Calculated properties

formula & symmetry & case & method & cubic anharmonicity of the forces at classical thermal amplitudes as a percentage of the harmonic term & percent of heat-carrying phonon scattering due to four-phonon processes & coherences' conductivity κ$_{C}$ as a percentage of total lattice thermal conductivity \\
\hline
Ca$_{4}$P$_{2}$Te & No. 227 & at 300 K & r2SCAN+rVV10 & 21 & 5 & 11 \\
K$_{3}$Ag$_{3}$As$_{2}$ & No. 166 & at 300 K & r2SCAN+rVV10 & 25 & 14 & 13 \\
Sr$_{2}$BiGaS$_{5}$ & No. 36 & at 300 K & r2SCAN+rVV10 & 20 & 11 & 10 \\
orthorhombic perovskite terbium cobaltite & - & at 300 K & r2SCAN+U & 14 & 4 & 4 \\
BaSeF & No. 12 & at 300 K & r2SCAN+rVV10 & 22 & 11 & 4 \\
PaS$_{2}$I & No. 59 & at 300 K & r2SCAN+rVV10 & 17 & 13 & 1 \\
Sr$_{3}$Rh$_{2}$O$_{6}$ & No. 167 & at 600 K & r2SCAN & 22 & 9 & 23 \\
CsGdS$_{2}$ & No. 166 & at 600 K & r2SCAN+rVV10 & 29 & 20 & 5 \\
Tm(SeO$_{3}$)Cl & No. 62 & at 600 K & r2SCAN & 22 & 30 & 27 \\
LiPdGaF$_{6}$ & No. 163 & at 300 K & r2SCAN & 21 & 7 & 7 \\
beta-Ta$_{3}$Ge & - & at 300 K & r2SCAN & 11 & 3 & 3 \\
Nb3SeBr7 & P3m1 & at 300 K & r2SCAN+rVV10 & 15 & 4 & 2 \\